formula	symmetry	functional	remark	mixing energy relative to SiSb₂O₇ and SiAs₂O₇ in the P63/m structure [meV atom⁻¹]
Si2Sb3AsO14	P3	PBE	doubtful: the cell and its end members may not have kept one structure	8.472